DFT results

PBE+D3(BJ) gives an atomically thin sheet of trigonal GaScS₃ in P3m1 (3-layer stack) a mean distance to the nearest neighbour of 2.354 Å, a height between the outermost atoms of 24.08 Å and a mean spacing of the layers of 9.014 Å.
DFT-PBEsol predicts that the monoclinic Ru₂GeSi (0 0 1) surface in P2₁ (9.5 Å thick film) has a mean distance to the nearest neighbour of 2.398 Å, a distance between the film's outermost nuclei of 8.603 Å and a shortest distance between two atoms of 2.323 Å.
DFT-PBE gives the (10-10) surface of TaN in P-62m (7.5 Å film) a mean distance to the nearest neighbour of 2.095 Å, a distance between the film's outermost nuclei of 5.634 Å and a shortest distance between two atoms of 2.058 Å.
DFT-PBE predicts that the K2NiF4-type FeSr₂O₄ (0 0 1) surface (12.4 Å thick film) has a mean distance to the nearest neighbour of 2.105 Å, a distance between the film's outermost nuclei of 10.07 Å and a shortest distance between two atoms of 1.905 Å.
r2SCAN+rVV10 gives an atomically thin sheet of graphite (carbon) in P6₃/mmc (2-layer stack) a mean distance to the nearest neighbour of 1.418 Å, a height between the outermost atoms of 3.389 Å and a mean spacing of the layers of 3.389 Å.
DFT-PBEsol gives the orthorhombic Al₂PtCo (0 1 0) surface in Pmc2₁ (5.2 Å thick film) a mean distance to the nearest neighbour of 2.408 Å, a distance between the film's outermost nuclei of 4.035 Å and a shortest distance between two atoms of 2.384 Å.
DFT-PBEsol gives the (001) surface of Rh2Al9 in P21/c (13.0 Å film) a mean distance to the nearest neighbour of 2.490 Å, a distance between the film's outermost nuclei of 12.49 Å and a shortest distance between two atoms of 2.410 Å.
DFT-PBE gives the tetragonal AgLi₃Cl₃Br (1 0 0) surface in I4mm (5.2 Å thick film) a mean distance to the nearest neighbour of 2.434 Å, a distance between the film's outermost nuclei of 3.051 Å and a shortest distance between two atoms of 2.344 Å.
DFT-PBEsol predicts that a (1 1 0)-oriented surface of monoclinic NaBS₂ (sodium metathioborate) in P2₁/c (8.5 Å thick film) has a mean distance to the nearest neighbour of 1.999 Å, a distance between the film's outermost nuclei of 6.014 Å and a shortest distance between two atoms of 1.656 Å.
DFT-PBE predicts that the monoclinic Zn₃Mg₃SSe₅ (0 1 0) surface in Cm (6.2 Å thick film) has a mean distance to the nearest neighbour of 2.441 Å, a distance between the film's outermost nuclei of 4.465 Å and a shortest distance between two atoms of 2.365 Å.
DFT (r2SCAN) predicts that a (1 1 0)-oriented surface of tetragonal TaTe₄ (tantalum tetratelluride) in P4/mcc (13.8 Å thick film) has a mean distance to the nearest neighbour of 2.846 Å, a distance between the film's outermost nuclei of 13.39 Å and a shortest distance between two atoms of 2.748 Å.
DFT-PBEsol gives the orthorhombic NbTaN₂ (1 0 0) surface in Imm2 (7.3 Å thick film) a mean distance to the nearest neighbour of 2.128 Å, a distance between the film's outermost nuclei of 5.720 Å and a shortest distance between two atoms of 2.033 Å.
DFT-PBEsol predicts that the monoclinic Ge₂SiN₄ (0 1 0) surface in P2₁/m (4.5 Å thick film) has a mean distance to the nearest neighbour of 1.745 Å, a distance between the film's outermost nuclei of 3.762 Å and a shortest distance between two atoms of 1.630 Å.
DFT-PBEsol predicts that the (100) surface of beta-SbO2 in C2/c (8.7 Å film) has a mean distance to the nearest neighbour of 1.986 Å, a distance between the film's outermost nuclei of 8.097 Å and a shortest distance between two atoms of 1.976 Å.
DFT (r2SCAN) predicts that the (100) surface of Nb2Mo3 in C2/m (19.4 Å film) has a mean distance to the nearest neighbour of 2.676 Å, a distance between the film's outermost nuclei of 17.87 Å and a shortest distance between two atoms of 2.527 Å.
DFT-PBEsol gives the zinc-blende boron phosphide (1 1 0) surface (16.0 Å thick film) a mean distance to the nearest neighbour of 1.938 Å, a distance between the film's outermost nuclei of 14.67 Å and a shortest distance between two atoms of 1.890 Å.
DFT-PBE gives the (10-10) surface of wurtzite AlN in P63mc (5.4 Å film) a mean distance to the nearest neighbour of 1.801 Å, a distance between the film's outermost nuclei of 3.516 Å and a shortest distance between two atoms of 1.778 Å.
DFT-PBEsol predicts that the monoclinic AlSc₃N₄ (0 1 0) surface in C2/m (4.6 Å thick film) has a mean distance to the nearest neighbour of 2.014 Å, a distance between the film's outermost nuclei of 3.078 Å and a shortest distance between two atoms of 1.855 Å.
DFT (r2SCAN) gives the (11-20) surface of ferroelectric LiTaO3 in R3c (10.4 Å film) a mean distance to the nearest neighbour of 1.889 Å, a distance between the film's outermost nuclei of 9.662 Å and a shortest distance between two atoms of 1.782 Å.
DFT-PBE gives the rhombohedral Mg₂SSe (112̄0) surface in R3m (10.3 Å thick film) a mean distance to the nearest neighbour of 2.464 Å, a distance between the film's outermost nuclei of 8.817 Å and a shortest distance between two atoms of 2.367 Å.
DFT (r2SCAN) predicts that the (0001) surface of C40 NbSi2 in P6222 (10.9 Å film) has a mean distance to the nearest neighbour of 2.576 Å, a distance between the film's outermost nuclei of 8.835 Å and a shortest distance between two atoms of 2.548 Å.
DFT-PBE predicts that the cubic Al₁₂W (0 0 1) surface in Im3̄ (11.4 Å thick film) has a mean distance to the nearest neighbour of 2.705 Å, a distance between the film's outermost nuclei of 10.07 Å and a shortest distance between two atoms of 2.626 Å.
DFT-PBEsol predicts that a (110)-oriented film of CdO (cadmium oxide) (around 9 angstroms thick, outermost cadmium swapped out for copper) has a mean distance to the nearest neighbour of 2.012 Å, a height between the outermost atoms of 6.426 Å and a distance from a replaced site to the nearest atom of the rest of the film of 1.869 Å.
DFT-PBE gives the tetragonal Al₂Y₃ (1 0 0) surface in P4₂/mnm (8.2 Å thick film) a mean distance to the nearest neighbour of 2.985 Å, a distance between the film's outermost nuclei of 7.388 Å and a shortest distance between two atoms of 2.764 Å.